C3H12GaN (R3m)
functional: r2SCAN+D3(BJ)
theoretical Eg: 6.06 eV

Cr2 Fe6 Mo1 Si3 (Immm)
functional: optPBE-vdW
remark: doubtful: it includes the strain energy of another functional's geometry
ΔEf: -0.17 eV/atom